Simulation summary

With RPBE-D3//r2SCAN+rVV10, we obtain for BCl3 adsorbed on bare monoclinic ZrO2(-111) (coverage 0.75 per nm², intact) (remark: not checked against measurements) an adsorption energy E_ads (negative = exothermic) of -2.24 eV. Calculations on SiF4 adsorbed on amorphous Si3N4 with 4.3 NH2 and 4.3 NH per nm² (coverage 0.86 per nm², intact) with HSE06-D3//r2SCAN+rVV10 (remark: not checked against measurements; one small patch, and a learned potential made the glass; the surface is metastable, as it has a lower form; at best metastable, as a reacted form is lower in r2SCAN+rVV10) yield an adsorption energy E_ads (negative = exothermic) of -0.97 eV. With RPA@PBEsol//r2SCAN+rVV10, we obtain for CO on a distorted clean cubic TaN(100) surface (coverage 0.65 × 10¹⁴ cm⁻², molecular state) (remark: not checked against measurements; the thin slab distorts; the surface is metastable, as it has a lower form; at best metastable, as a reacted form is lower in r2SCAN+rVV10; a bond of the surface opens) an adsorption energy E_ads (negative = exothermic) of -2.24 eV. With RPBE-D3//r2SCAN+rVV10, we obtain for RuCpEt(CO)2 adsorbed on dried amorphous SiO2, with strained, exposed Si and 1.4 free OH per nm² (coverage 0.69 per nm², intact) (remark: the same calculation in r2SCAN+rVV10 missed its lab check; one small patch, and a learned potential made the glass; the surface is metastable, as it has a lower form) an adsorption energy E_ads (negative = exothermic) of -0.85 eV. With HSE06-D3//r2SCAN+rVV10, we obtain for BCl3 on pristine cubic (bixbyite) Y2O3(111) (coverage 0.52 × 10¹⁴ cm⁻², molecular state) (remark: not checked against measurements; at best metastable, as a reacted form is lower in r2SCAN+rVV10) an adsorption energy E_ads (negative = exothermic) of -3.68 eV. With RPBE//rev-vdW-DF2, we obtain for CH3C(CH3)C(CH3)CH3 adsorbed on Ru/Si-terminated CsCl-type RuSi(110) (remark: the same calculation in rev-vdW-DF2 missed its lab check) an E_ads (negative if bound) of 0.79 eV and a formation energy relative to CH4(g) and H2(g) of 6.02 eV. With RPBE-D3//r2SCAN+rVV10, we obtain for MeSH adsorbed on hydroxylated monoclinic HfO2(-111), with 2.3 terminal OH and 2.3 bridging OH per nm² (coverage 0.76 × 10¹⁴ cm⁻², molecular state) (remark: not checked against measurements) an adsorption energy E_ads (negative = exothermic) of -0.88 eV. With RPBE-D3//r2SCAN+rVV10, we obtain for atomic Cl adsorbed on fluorinated MgO(111), with 13.1 bridging F per nm² (adsorbate density 1.09 nm^-2) (remark: not checked against measurements) an adsorption energy E_ads (negative = exothermic) of -0.16 eV and an energy of adsorption from half an isolated Cl2 molecule of 1.13 eV. Calculations on HNMe2 adsorbed on fluorinated β-Ga2O3(010), with 2.9 terminal F and 8.7 bridging F per nm² (coverage 0.73 per nm², intact) with HSE06-D3//r2SCAN+rVV10 (remark: not checked against measurements; the surface is metastable, as it has a lower form) yield an adsorption energy E_ads (negative = exothermic) of -2.20 eV. Calculations on SiH2Cl2(ads) on bare α-phase MoO3(010) (coverage 0.77 × 10¹⁴ cm⁻², molecular state) with HSE06-D3//r2SCAN+rVV10 (remark: not checked against measurements; at best metastable, as a reacted form is lower in r2SCAN+rVV10) yield an adsorption energy E_ads (negative = exothermic) of -0.37 eV. Calculations on SiH3(NMe2) adsorbed on bare rutile TiO2(110) (coverage 0.87 per nm², intact) with rev-vdW-DF2//r2SCAN+rVV10 (remark: not checked against measurements; depends on the slab's thickness; at best metastable, as a reacted form is lower in r2SCAN+rVV10) yield an adsorption energy E_ads (negative = exothermic) of -0.99 eV. With ωB97M-V//r2SCAN+rVV10, we obtain for BF3 adsorbed on Si(110), with one H on each top Si atom (coverage 0.80 per nm², intact) (remark: not checked against measurements) an adsorption energy E_ads (negative = exothermic) of -0.19 eV.